First-principles data

Be₄CdTe₅ in No. 119 | PET-OMAD-S (machine-learned potential) | ΔE_f -0.33 eV atom⁻¹
AuAg₃ in No. 25 | LDA | ΔE_f -0.03 eV atom⁻¹
In₅Al₃N₈ in No. 8 | GGA-PBEsol | ΔE_f -0.48 eV atom⁻¹
ZrV3B8 in P6/mmm | r²SCAN | ΔE_f -0.82 eV atom⁻¹